Iridium on the silicon site in 4H-SiC (4H polytype, charge -1, spin 1, on the hexagonal site of Si, about Cs symmetry, nucleus: Si with 4 C at 1.85 to 1.90 Å, 3.11 Å from the atom with the most spin, mean of 2 alike) was studied in PBEsol on HSE06 geometries (remark: the ground state is unsure; the isotropic part lacks core polarization), where its A<sub>iso</sub>(²⁹Si) equals -15.3 MHz and its b(²⁹Si) (A∥ = a + 2b) equals -0.58 MHz.